Computed values

O on Te's site in free-standing monolayer 2H-MoTe2 by rev-vdW-DF2 -> lowest-energy charge state for a mid-gap Fermi level 0.00 e